DFT results

crystal & functional & thermal trap depth (1st electron) [eV] & correlation energy (U) [eV] & E$_{bind}$ [eV] \\
\hline
threefold vacancy beside Ti and Mg in polar HfO2 at Δμ(O) = −4 eV & VASP (PBEsol, Makov-Payne) & 1.50 & 0.734 & 1.89 \\